First-principles data

formula	symmetry	functional	remark	ΔEf [eV atom⁻¹]
Mo2Cr	P-3m1, no. 164	HSE06	doubtful: it includes the strain energy of another functional's geometry	0.47